Calculated properties

1. Mg₃Hg₂STe₄ (R3m, no. 160), +1% uniaxial deformation along [11̄00]: DFT-HSE06 computed E_g^dir 1.117 eV, E(ε) − E(0) 0.425 meV/atom, axial stress under uniaxial loading (tensile positive) 0.426 GPa
2. c-Hf₃N₄, +2.4% uniaxial deformation along [111]: HISS computed E_g^dir 2.458 eV, hole eff. mass (directional harmonic avg.) 0.541 m_0, E(ε) − E(0) 5.307 meV/atom, axial stress under uniaxial loading (tensile positive) 6.258 GPa; vs observed: unstrained Hf3N4 (cubic Th3P4 type, I-43d): band gap 1.8 eV (nearly direct; spectroscopy combined with theory, soft X-ray spectroscopy)
3. CaO₂ (C2/c, no. 15): evGW0@r2SCAN computed E_g^dir 7.026 eV
4. Ge3SiC4 (P-6m2): HLE16 computed E_g^dir 2.157 eV